DFT results

r²SCAN run on N_O near the SiO2/Al0.25Ga0.75N polar-face interfaces, 1.2 Å into the amorphous SiO2 from interface 2, the N face, (000-1), of Al0.25Ga0.75N against SiO2, at a site bonded to 2 Si (remark: one site in one model; includes a wider rearrangement of the stack; not converged with the cell's size; the same calculation in HSE06 missed its lab check) finished: thermodynamic charge-state transition energy (+2/+1) from the valence band top of Al0.25Ga0.75N = 0.10 eV, thermodynamic charge-state transition energy (+1/-1) from the valence band top of Al0.25Ga0.75N = 1.71 eV
TASK run on an N dangling bond (backed by two Si) near the interface of Si3N4 on the polar faces of Al0.25Ga0.75N, 5.3 Å into the amorphous Si3N4 from interface 1, the metal face, (0001), of Al0.25Ga0.75N against Si3N4 (remark: one site in one model; the same calculation in HSE06 missed its lab check) finished: thermodynamic charge-state transition energy (+1/0) from the valence band top of Al0.25Ga0.75N = 0.98 eV, thermodynamic charge-state transition energy (0/-1) from the valence band top of Al0.25Ga0.75N = 1.54 eV